At the HSE06 hybrid DFT level, Na(i) diffusion in wurtzite GaN (space group P6_3mc, hexagonal) (path: the lowest for long-range travel along one line, charge +1) (remark: not checked against measurements) shows a diffusion energy barrier of 2.47 eV, a volume of migration, defined as +∂E_m/∂p of 4.7 Å³, a ∂E_m/∂ε_biax in the (001) plane, tensile strain positive of -206 meV/% and a strain derivative of the migration barrier for uniaxial stress along [100] (tensile strain positive) of -70 meV/%.
According to ωB97M-V//ωB97X-D3(BJ), the gas-phase dissociative electron attachment e⁻ + AlMe2(acac) → AlMe(acac)⁻ + CH3 (acac: acetylacetonato) (remark: not checked against measurements; a ground state's spin is unsure) has a thermodynamic energy threshold E_thr at 0 K of 3.15 eV.
At the r²SCAN-D4//ωB97X-D3(BJ) level, the gas-phase ion-pair formation e⁻ + Te(iPr)2 → Te(iPr)⁻ + iPr⁺ + e⁻ (remark: not checked against measurements) shows a thermodynamic energy threshold E_thr at 0 K of 7.53 eV.
According to HSE06 hybrid DFT, the Re(Si) defect in low quartz (SiO2) (energetically preferred configuration in each charge state) (remark: not checked against measurements) has a (2+/1+) defect level above the top of the valence band of 1.55 eV, a linear pressure coefficient of ε(+2/+1) − E_VBM of 36 meV/GPa and a d(E_C − E_T)/dp, +2/+1 level of 69 meV/GPa.
According to DFT (PBEsol), Mn_Ni at the (110) twin boundary of MnP-type NiSi (1 solute atom per 0.68 nm²) (remark: not checked against measurements) has an E_seg,min (from a substitutional site in bulk NiSi, negative if bound) of -0.09 eV.
According to ωB97M-V/SMD//B3LYP-D4 with no outer waters, [SeO4]²⁻ in aqueous solution (singlet with a tetrahedral ligand arrangement) has an intrinsic atomic orbital (IAO) charge of the Se atom of 2.48 e and an IAO atomic charge averaged over the oxo O atoms of -1.12 e.
At the HSE06 hybrid DFT level, the O(i) defect in 2H-AlN (q = -2) shows an oxygen–aluminum distance for the 3 closest aluminum neighbors of 1.79 Å, an O–Al stretching force constant for the 3 nearest Al neighbors of 10.9 eV/Å², an oxygen–nitrogen distance for the 3 closest nitrogen neighbors of 2.33 Å, an O–N stretching force constant for the 3 nearest N neighbors of 9.1 eV/Å², an interatomic distance r between O and its 4th–6th closest N atoms of 2.40 Å and a radial spring constant between oxygen and the 4th to 6th closest nitrogen atoms of 7.5 eV/Å².
At the HSE06 on r²SCAN+rVV10 geometries level, oxygen-deficient La-doped rutile TiO2 (2 Ti-site La and 1 O vacancy in 8 f.u.) (lowest-energy arrangement considered, +2% biaxial epitaxial strain, (001) film, SG P1) (remark: not checked against measurements; the rutile cell is partly reconstructed) shows a computed E_gap of 4.27 eV.
At the LAK on r²SCAN geometries level, an O atom (bonded to 3 Ga; 2.84 Å from the defect) at an O vacancy holding one H (charge +1; as H on metal; the missing O was bonded to 3 Ga; nearest metals Ga at 1.8 Å, Ga at 2.0 Å, Ga at 2.1 Å, Ga at 2.8 Å and Ga at 3.4 Å) in amorphous In-Ga-Zn-O (In:Ga:Zn = 1:4:1) (remark: such values missed their lab check; a learned potential made the glass) shows a ¹⁷O quadrupole coupling constant (C_Q) of 5.45 MHz.
According to HSE06-D3(BJ)//r²SCAN+rVV10, the reaction Zr* + CF3COOH(g) → Zr(CF3COO)* + H* (on O) at a top Zr atom (originally bonded to 6 O) on clean monoclinic ZrO2(-111) surface (1.33 nm² slab cell) (remark: not checked against measurements) has an energy change on ligand uptake of -2.85 eV.
At the HISS level, the Mn(Ge) defect in diamond-cubic Ge (space group Fd-3m, cubic) (total spin moment of 4 μB in the -1 charge state and 5 μB in the -2 charge state) shows a mass-weighted structural difference ΔQ = (Σ m_i ΔR_i²)^½ between charge states -1 and -2 of 1.91 amu^½ Å and a maximum displacement of any atom between the q = -1 and q = -2 geometries of 0.08 Å.
At the r2SCAN meta-GGA level, an O atom (bonded to 2 In and 1 Ga; 3.86 Å from the defect) at an O vacancy (charge +2; the missing O was bonded to 1 In, 1 Ga and 2 Zn; nearest metals Zn at 2.2 Å, Zn at 2.4 Å, In at 2.4 Å, Ga at 3.0 Å and In at 3.6 Å) in amorphous InGaZnO4 (remark: such values missed their lab check; a learned potential made the glass; includes a lasting rearrangement of the glass) shows a ¹⁷O quadrupole coupling constant (C_Q) of 4.88 MHz and a quadrupolar asymmetry of 0.20.
According to B2GP-PLYP-D3(BJ)//ωB97X-D3(BJ), the gas-phase dissociative electron attachment e⁻ + W(vinyl)Cl5 → W(vinyl)Cl4 + Cl⁻ (remark: not checked against measurements) has a thermodynamic energy threshold E_thr at 0 K of -1.46 eV.
According to r²SCAN with a full core hole, an O atom (of a hydroxyl; neighbours Ga at 1.96 Å (which has 4 O), In at 2.27 Å (6 O), In at 2.30 Å (6 O); H at 1.001 Å; 1.0 Å from the defect) at interstitial H (charge +1; as a hydroxyl; nearest metals Zn at 2.4 Å, In at 2.6 Å, Ga at 2.6 Å, In at 2.8 Å and In at 3.1 Å) in amorphous In-Ga-Zn-O (In:Ga:Zn = 5:1:3) (1 eV line broadening, absolute energy scale set by the measured peak of ZnO) (remark: such values missed their lab check; a learned potential made the glass) has a X-ray absorption onset E_onset at the O K edge (0.25 Mb criterion) of 533.80 eV, a center of gravity of the O K-edge absorption from 528 to 548 eV of 539.45 eV, an O K-edge XANES peak energy (peak 1 of 2) of 536.0 eV and an energy of the 2nd of 2 maxima in the oxygen K-edge X-ray absorption spectrum of 539.6 eV.
According to r²SCAN+rVV10 on rescaled rev-vdW-DF2 geometries, Al/Ru-terminated RuAl(110) with one outermost Al atom replaced by Cl (Cl displaced from the lattice site after relaxation) (remark: the same calculation in rev-vdW-DF2 missed its lab check on pure metals; the slab may have a lower magnetic state) has a Cl_Al defect formation energy with chemical potentials fixed by gas-phase HCl minus ½ H2 for Cl and the elemental solid for Al of 1.51 eV and an E_seg (vs. equivalent site 4.2 Å deep, negative when this site is preferred) of -3.73 eV.
At the LAK + Landauer transport level, an O atom in an interstitial site of the asymmetric 70° (10 -6 -4 1)/(8 -6 -2 -9) GB in hcp Ru (site at rank 71 of 137 in descending stability according to a machine-learned interatomic potential, solute atoms per area 0.99 nm⁻²) (remark: the same calculation in r2SCAN missed its lab check on pure metals' clean boundaries) shows a segregation-induced change in GB specific resistance of 0.135 fΩ m², an ASR (area-specific resistance) of 0.900 fΩ m², a mean electron reflection probability for incidence from the (10 -6 -4 1) grain of 56.1 %, a mean electron reflection probability for incidence from the (8 -6 -2 -9) grain of 61.3 % and a Landauer G/A of 0.6524 ×10¹⁵ S/m².
According to r²SCAN+rVV10, the P21/c monoclinic phase of ZrO2 with Pb dopants at 3.12% of cation sites and charge-neutralizing O vacancies at 1.56% of sites (unstressed, disorder represented by a single Zr31PbO63 quasirandom cell) has a mean BEC of Pb of 3.37 e, a mean BEC of Zr of 5.31 e and a mean BEC of O of -2.67 e.
At the r2SCAN meta-GGA level, H_i defect in amorphous In-Ga-Zn oxide, cation ratio In:Ga:Zn = 4:1:1 (q = -1, hydroxyl site: O coordinated by Zn (2.10 Å), In (2.25 Å), In (2.28 Å), next O 2.21 Å away from H) (remark: a learned potential made the glass; this method's wavenumbers just missed their lab check) shows a harmonic ν(O-H) of 3624 cm⁻¹, an O–H distance of 0.973 Å and a Bader charge of H of 0.55 e.
At the ωB97M-V//ωB97X-D3(BJ) level, gaseous Sc(NH2)2 (name: diamidoscandium) (remark: not checked against measurements) shows a vertical ionisation energy (VIE) of 5.81 eV, an adiabatic IP of 5.71 eV, an EA (vertical) of 0.56 eV, an electron affinity (adiabatic) of 0.63 eV and a VDE of the anion of 0.61 eV.
At the optB88-vdW//rev-vdW-DF2 level, dissociation of adsorbed NH3 into adsorbed NH2 and an adsorbed H atom on Si-terminated PtSi(011) (axes b < a < c) (remark: the same calculation in rev-vdW-DF2 missed its lab check) shows an activation barrier relative to the adsorbed reactant of 0.87 eV and an apparent activation energy relative to the gas-phase reactant of -0.28 eV.
At the r²SCAN with semicore states level, an In atom (bonded to 6 O at 2.14 to 2.32 Å) in amorphous In-Ga-Zn-O (In:Ga:Zn = 2:2:1) (defect-free, melt-quenched sample 1) (remark: such values missed their lab check, which had only other elements; a learned potential made the glass) shows a ¹¹⁵In quadrupolar coupling constant C_Q of 129 MHz.
At the RPBE//r²SCAN+rVV10 level, the reaction I(g) → I(surface) on initially unpassivated copper (100) surface with iodine adsorbed to an areal density of 11.8 atoms/nm² (1.01 nm² slab cell) (remark: r2SCAN+rVV10 missed its lab check; a rebuilt layer, which a real surface needn't reach) shows a mean ΔE_rxn from zero up to this coverage of -1.55 eV.
According to r2SCAN meta-GGA, Cl replacing Co at the commensurate interface of B20 CoSi(001) with O-terminated α-quartz SiO2(0001) (on the highest-compression Co site, 1 solute per 1.54 nm², 8:7 surface-cell ratio, 0° in-plane rotation, SiO2 under 2.9% and 1.8% strain) (remark: not checked against measurements; an idealized interface, with no sites tried inside the SiO2; the partner has distorted; the host has moments that may be an artifact; the interface was relaxed in a higher electronic state; the solute relaxes over 1 Å off that site) has a segregation energy relative to a substitutional site in bulk CoSi (negative = favorable segregation) of -5.39 eV.
According to HSE06 on r²SCAN geometries, a Zn atom (neighbours O at 1.93, 1.98, 1.98 and 1.99 Å; nearest metal Zn at 2.89 Å; 4.16 Å from the defect) at interstitial H (charge 0; as H on metal; nearest metals Zn at 1.7 Å, Zn at 1.8 Å, Zn at 3.1 Å, Zn at 3.3 Å and Ga at 3.3 Å) in non-crystalline Ga-Zn oxide of metal composition Ga:Zn = 1:5 (remark: a learned potential made the glass; the structure isn't a minimum in HSE06; the isotropic part lacks core polarization; this form is never the stable one in HSE06) has an isotropic part of the ⁶⁷Zn hyperfine interaction of -19.8 MHz, a principal value of A(⁶⁷Zn) with the smallest magnitude of -16.5 MHz, a ⁶⁷Zn hyperfine tensor eigenvalue of second-largest magnitude of -20.4 MHz and a largest-magnitude principal value of the ⁶⁷Zn hyperfine tensor of -22.6 MHz.
According to r²SCAN+rVV10, the reaction In-O + HF → In-F + H-O of one molecule with one In-O bond in a-In2O3 (at a typical 2.14 Å bond making In–O–In angles of 100° and 118°, target In bonded to 6 O, leaving O to 3 In) (remark: a learned potential made the glass; other bonds change too; the molecule falls apart with no barrier; the attacked bond doesn't fully break) has a zero-point contribution to the energy of reaction (referenced to the isolated molecule and pristine glass) of 0.10 eV.
According to PBE0-D3(BJ)//ωB97X-D3(BJ), the gas-phase ion-pair formation e⁻ + GaCl(OiPr) → Ga(OiPr)⁺ + Cl⁻ + e⁻ (remark: not checked against measurements) has a thermodynamic energy threshold E_thr at 0 K of 7.38 eV.
At the PBE0-D3(BJ) level, gaseous CH3NC(CH3)NCH2 shows an electric dipole moment of 2.55 D, an energy of the highest occupied molecular orbital (HOMO) of -6.87 eV, a computed ε_LUMO − ε_HOMO of 5.83 eV, a vibrational energy at 0 K of 309.2 kJ/mol and a standard molar entropy S°_m(298 K) of 353 J/(mol K).
According to RPBE + Boltzmann transport, YNi2Ge2 (space group I4/mmm, tetragonal) (remark: the same calculation in r2SCAN missed its lab check) has a ρ_a(673 K), phonon-limited of 72.3 micro-ohm cm, a phonon-limited electrical resistivity along c at 673 K of 37.5 micro-ohm cm and an average electrical resistivity over crystal directions at 673 K, phonon scattering only of 55.2 micro-ohm cm.
According to rev-vdW-DF2, NO* on N/Ti-terminated TiN(100) has a change in zero-point energy upon adsorption of 0.05 eV, a Bader net charge Q_ads of -1.01 e, a work-function difference between the surface with and without the adsorbate, one adsorbate per 1.07 nm² of 0.78 eV and a largest harmonic frequency of the adsorbed species of 1094 cm⁻¹.
At the HSE06 ΔSCF on r²SCAN geometries level, a Ga atom (with a share of the trapped electrons; neighbours O at 1.86, 1.96, 2.01 and 2.14 Å; nearest metal In at 2.91 Å; 1.93 Å from the defect) at an O vacancy (charge 0; the missing O was bonded to 1 In and 3 Ga; nearest metals In at 1.8 Å, Ga at 1.9 Å, Ga at 2.3 Å, Ga at 2.3 Å and Ga at 3.2 Å) in non-crystalline In-Ga oxide of metal composition In:Ga = 1:2 (remark: not checked against measurements; a learned potential made the glass) shows a Ga 2p BE shift vs. mean Ga BE of the defect-free film of -0.40 eV.
At the RPBE level, a junction of two Si-terminated CaF2-type CoSi2(111) electrodes separated by a layer of N with an areal density of 8.2 atoms nm⁻² (bottom to top, close-packed rows parallel, leads twinned) (remark: the same calculation in r2SCAN missed its lab check; an idealized interface; a lower structure may exist) shows a work of separation for the easiest cleavage plane of 1.55 J/m².
At the transition-state theory on ωB97M-V//r²SCAN+rVV10 level, tetrakis(dimethylamido)hafnium adsorbed on a full inhibitor layer of trichloro(propyl)silane (bound by Si(nPr)Cl3 + H* → SiC3H7Cl2* + HCl; 2.6 per nm²), less one molecule per cell, on amorphous Si3N4 with surface densities of 4.3 NH2 and 4.3 NH per nm² (1.16 nm² periodic slab, gas held at 10 Pa) (remark: not checked against measurements; a better pose may have been missed; one patch of a glass that a learned potential made; the slab has a lower form; with estimated vibrations) shows a log10 of the equilibrium site occupancy (fraction of sites) by the intact molecule at 250 °C, neglecting reactions of -9.2.